Calculated properties

compound & space group & case & method & result \\
\hline
cadmium zinc sulfide (CdZn2S3) & R3, No. 146 & - & HSE06@PBE & calculated smallest direct gap 2.606 eV \\
HfSSe & - & freestanding sheet & PBE & mean electron mass 0.34 electron masses \\